Simulation summary

compound; symmetry; functional; remark; E_form [eV atom⁻¹]
MgZn4CuO6; P3m1; DFT (r2SCAN); doubtful: it includes the strain energy of another functional's geometry; -1.63